DFT results

formula; symmetry; case; method; remark; surface energy σ [J/m2]
monoclinic Mo10Ta(110) slab; C2/m, no. 12; 12.4 Å thick film; HSE06; doubtful: it includes the strain energy of another functional's geometry; 3.5
rhombohedral AlZr2C(11-20) slab; R-3m, no. 166; 9.9 Å thick film; r2SCAN; -; 2.2
MoGeO2; R-3m; (11-20) surface, 4.2 Å film; BLYP; doubtful: it includes the strain energy of another functional's geometry; 0.7
orthorhombic AlAu2Ba6(100) slab; Fmmm, no. 69; 5.7 Å thick film; r2SCAN; -; 0.4
trigonal Ga2Pd2ScY(11-20) slab; P-3m1, no. 164; 6.6 Å thick film; HSE06; doubtful: it includes the strain energy of another functional's geometry; 1.6
monoclinic Al2FeLiO6(010) slab; C2/m, no. 12; 8.4 Å thick film; r2SCAN; not the ground state; 1.5
trigonal Ni7Co2(11-20) slab; P-31m, no. 162; 8.5 Å thick film; r2SCAN; -; 2.5
tetragonal Fe4NbHf5(101) slab; P4/mmm, no. 123; 12.2 Å thick film; PBEsol; -; 2.8
hexagonal AlCu3Nb2(10-10) slab; P6_3/mmc, no. 194; 12.8 Å thick film; PET-OMat-S (machine-learned potential); -; 2.0
MgPb3S2Se2; R-3m; (10-10) surface, 5.9 Å film; HSE06; -; 0.4
tetragonal Pt2FeTa(100) slab; I4/mmm, no. 139; 7.7 Å thick film; r2SCAN; doubtful; 2.7
orthorhombic Co3Mo(100) slab; Pmmn, no. 59; 4.0 Å thick film; optPBE-vdW; doubtful: it includes the strain energy of another functional's geometry; 2.6
hexagonal VTaNa2Se4(11-20) slab; P-6m2, no. 187; 5.2 Å thick film; vdW-DF; doubtful: it includes the strain energy of another functional's geometry; 0.5
orthorhombic Al5Zn2Ba(100) slab; Immm, no. 71; 4.2 Å thick film; PET-MAD-S 1.6 (machine-learned potential); -; 0.7
monoclinic ZnSr2NAs(010) slab; P2_1/m, no. 11; 4.0 Å thick film; HSE06; -; 0.8
Ti2TaC2N; P-3m1; (10-10) surface, 5.3 Å film; r2SCAN; -; 3.6
Ba2ZnSn; P21/m; (010) surface, 7.2 Å film; r2SCAN; -; 0.6
tetragonal In5AgAu3(100) slab; I-4m2, no. 119; 4.6 Å thick film; PBEsol; -; 0.7
orthorhombic ordered W0.75Mo0.25C(100) slab; Imm2, no. 44; 7.2 Å thick film; r2SCAN+SOC; doubtful: it includes the strain energy of another functional's geometry; 3.9
tetragonal Pd4Mn(110) slab; I4/m, no. 87; 8.6 Å thick film; N12; "not the ground state; doubtful: it includes the strain energy of another functional's geometry"; 1.8
trigonal ordered In0.25Ga0.75P0.75Sb0.25(11-20) slab; P3m1, no. 156; 8.1 Å thick film; r2SCAN+rVV10+SOC; doubtful: it includes the strain energy of another functional's geometry; 0.7
monoclinic ordered Sn0.4Ge0.6Se0.8Te0.2(010) slab; Cm, no. 8; 4.1 Å thick film; PBEsol; -; 0.3
MgLu2TiO6; P21/c; (010) surface, 11.1 Å film; r2SCAN; -; 1.5
Ca3N2; P-3m1; (10-11) surface, 17.8 Å film; r2SCAN; -; 0.8
Pd4Ag3Ga; I4/mmm; (100) surface, 4.2 Å film; r2SCAN; -; 1.2
Hf2Co2In; P4/mbm; (100) surface, 10.6 Å film; PBEsol; -; 2.0
cubic Tl3Yb(111) slab; Pm-3m, no. 221; 10.9 Å thick film; PBEsol; -; 0.6
rhombohedral GaNiPdBa(11-20) slab; R3m, no. 160; 8.6 Å thick film; PBEsol; -; 1.0
Pb2CdS3; Cmcm; (001) surface, 5.8 Å film; HSE06; -; 0.1
orthorhombic ordered In0.8Al0.2As0.2Sb0.8(010) slab; Imm2, no. 44; 9.0 Å thick film; vdW-DF; doubtful: it includes the strain energy of another functional's geometry; 0.4
orthorhombic ZnCaO2(001) slab; Pnma, no. 62; 10.7 Å thick film; HISS; doubtful: it includes the strain energy of another functional's geometry; 1.3
ZrAu3; Pmmn; (100) surface, 7.2 Å film; r2SCAN; -; 1.4